Calculated properties

We ran HISS on a Ga dangling bond (backed by three N) with added NH2 near the interface of Al2SiO5 on GaN(0001) (0.8 Å into the GaN from interface 1, the Ga face, (0001), of GaN against Al2SiO5) (remark: one site in one model; the site was built around H, so may be tight; a lower structure may be missing; its depth differs with its charge; not checked against measurements) and found that its binding energy (positive if bound) relative to a free NH2 radical (charge +1 before and after) is 0.24 eV.
We ran r2SCAN meta-GGA on a Si dangling bond (backed by one Ge, one O and one Si) with added NH2 near the interface of HfO2/SiO2 on Si0.5Ge0.5(001) strained to Si (0.6 Å into the Si0.5Ge0.5 from interface 1, the upper (001) face of Si0.5Ge0.5 against SiO2) (remark: one site in one model; the site was built around H, so may be tight; a lower structure may be missing; not checked against measurements) and found that its binding energy (positive if bound) relative to a free NH2 radical (charge 0 before and after) is 3.95 eV, its binding energy (positive if bound) relative to a free NH2 radical (Fermi level at the VBM of Si0.5Ge0.5) is 3.95 eV, its binding energy (positive if bound) relative to a free NH2 radical (Fermi level at mid-gap of Si0.5Ge0.5) is 3.95 eV and its binding energy (positive if bound) relative to a free NH2 radical (Fermi level at the CBM of Si0.5Ge0.5) is 3.95 eV.